{"formula": "wurtzite GaN", "sg": "P63mc", "case": "Mg on Ga's site next to Mn on Ga's site, charge +1, spin 1, about Cs symmetry, nucleus: Mn with 4 N at 1.76 to 1.82 Å, part of the defect and with the most spin", "xc": "DD-PBE0 on HSE06 geometries", "remark": "transition-metal guests' couplings missed their lab check; the orbital term is left out, and may be large", "isotropic part of the manganese-55 hyperfine interaction [MHz]": -77.9, "axial hyperfine constant b(⁵⁵Mn) (A∥ = A_iso + 2b) [MHz]": 11.6}
{"formula": "anatase titanium(IV) oxide", "case": "Mn_Ti center, charge +1, spin 2, about Cs symmetry, nucleus: Mn with 6 O at 1.84 to 1.94 Å, part of the defect and with the most spin", "xc": "HSE06", "remark": "transition-metal guests' couplings missed their lab check; a lower, rearranged state exists; a state with opposed spins is lower; the ground state is unsure; the orbital term is left out, and may be large", "isotropic part of the manganese-55 hyperfine interaction [MHz]": -103, "axial hyperfine constant b(⁵⁵Mn) (A∥ = A_iso + 2b) [MHz]": 2.07}